compound & system & functional & remark & reaction enthalpy at 298 K [kJ/mol] \\
\hline
gas-phase reaction Mo(cyclo[CH2CHCHCHCHCHCH])(CO)2 + Si(OH)3(Si(OH)3) → Mo(cyclo[CH2CHCHCHCHCHCH])(Si(OH)3)2(CO)2 & second reactant: a molecular model of an oxygen vacancy, which is an Si-Si bond; surface modeled: silica & PW6B95-D3(BJ)//ωB97X-D3(BJ) & not checked against measurements & -160.9 \\